Task: estimate the LAK result for TaSiC2 (space group R3m, no. 160) (remark: doubtful: it includes the strain energy of another functional's geometry).
Answer: formation energy 0.0 eV per atom

Task: estimate the PET-MAD-S 1.6 (machine-learned potential) result for ordered Sn0.25Si0.75Se2 (space group P-4, no. 81).
Answer: formation energy -0.5 eV per atom

Task: estimate the DFT (LDA) result for a 2D slab of ordered WS0.5Se1.5.
Answer: formation energy -0.7 eV per atom

Q: What does DFT (LDA) give for SiSn (space group Cm) (remark: doubtful: it includes the strain energy of another functional's geometry)?
A: The formation energy is 0.1 eV per atom.

Task: estimate the DFT (r2SCAN) result for FeCoNiSi6 (space group Imm2, no. 44) (remark: doubtful: it includes the strain energy of another functional's geometry).
Answer: formation energy -0.3 eV per atom

Task: estimate the DFT (PBEsol) result for ordered Sn0.25Si0.75S2 (space group Pmmm, no. 47).
Answer: formation energy -0.3 eV per atom

Q: What does DFT (PBE) give for Sn2GeC (space group P-4m2)?
A: The formation energy is 0.6 eV per atom.

Task: estimate the DFT (PBEsol) result for LaGaGe (space group I41md).
Answer: formation energy -0.8 eV per atom

Task: estimate the DFT (PBE) result for Al3N2P (space group P3m1, no. 156).
Answer: formation energy -0.8 eV per atom

Q: What does PET-OMat-S (machine-learned potential) give for GaVCGe (space group P3m1)?
A: The formation energy is 0.6 eV per atom.

Task: estimate the DFT (PBEsol) result for NiCu2 (space group I4/mmm, no. 139).
Answer: formation energy 0.0 eV per atom

Task: estimate the DFT (PBEsol) result for HfSi5C3Ge3 (space group P3m1, no. 156).
Answer: formation energy 0.1 eV per atom

Q: What does PBE+D3 give for MgSnO3 (space group R32, no. 155) (remark: doubtful: it includes the strain energy of another functional's geometry)?
A: The formation energy is -2.2 eV per atom.

Q: What does DFT (PBEsol) give for CoFe (space group Amm2)?
A: The formation energy is 0.0 eV per atom.

Task: estimate the DFT (LDA) result for ScGaSi2O7 (space group C2, no. 5) (remark: doubtful: it includes the strain energy of another functional's geometry).
Answer: formation energy -3.1 eV per atom

Q: What does WC give for Ca2BiNbO6 (space group P4/mmm, no. 123) (remark: doubtful: it includes the strain energy of another functional's geometry)?
A: The formation energy is -2.2 eV per atom.

Task: estimate the DFT (PBEsol) result for Sn2GePb2 (space group Imm2).
Answer: formation energy 0.2 eV per atom

Q: What does DFT (PBEsol) give for SrCaZr2O6 (space group Cmmm, no. 65)?
A: The formation energy is -3.4 eV per atom.

Q: What does MACE-MPA-0 (machine-learned potential) give for CaZnO2 (space group C2/m)?
A: The formation energy is -2.2 eV per atom.

Task: estimate the DFT (PBE) result for ordered NiGe0.5Si0.5 (space group Pmc2_1, no. 26) (remark: doubtful: it includes the strain energy of another functional's geometry).
Answer: formation energy -0.4 eV per atom

Task: estimate the DFT (PBEsol) result for CsSnClI2 (space group Pmmm, no. 47).
Answer: formation energy -1.2 eV per atom

Q: What does WC give for TiTaAl2 (space group Cmmm, no. 65) (remark: doubtful: it includes the strain energy of another functional's geometry)?
A: The formation energy is -0.3 eV per atom.

Task: estimate the DFT (PBEsol) result for Ga2LuAlO6 (space group R3, no. 146).
Answer: formation energy -2.6 eV per atom

Q: What does DFT (PBE) give for ZnCdAsCl (space group P-6m2, no. 187) (remark: doubtful: it includes the strain energy of another functional's geometry)?
A: The formation energy is -0.3 eV per atom.

Experimentally, LiNbO3 (R3c) has a formation enthalpy of -1338 kJ/mol.
Q: What does DFT (r2SCAN) give for paraelectric LiNbO3 (space group R-3c, no. 167)?
A: The formation energy is -2.8 eV per atom.

Q: What does PBE+D3(BJ) give for TaReS2Se2 (space group P3m1, no. 156)?
A: The formation energy is -0.6 eV per atom.

Task: estimate the DFT (PBE) result for ordered Hf0.2Zr0.8Se2 (space group R-3m, no. 166).
Answer: formation energy -1.0 eV per atom

Task: estimate the SevenNet-l3i5+D3(BJ) (machine-learned potential) result for TiGe3O8 (space group Immm, no. 71).
Answer: formation energy -2.0 eV per atom

Q: What does DFT (PBE) give for SrGa2Al2 (space group C2/m, no. 12)?
A: The formation energy is -0.4 eV per atom.

Q: What does revPBE+D3(BJ) give for thortveitite-type Mg2As2O7 (space group C2/m, no. 12)?
A: The formation energy is -1.6 eV per atom.

Task: estimate the PET-OMat-S (machine-learned potential) result for Ga3PAsSb (space group P3m1, no. 156).
Answer: formation energy -0.2 eV per atom

Q: What does r²SCAN+rVV10 give for VWO5 (space group I4mm) (remark: doubtful: it includes the strain energy of another functional's geometry)?
A: The formation energy is -2.2 eV per atom.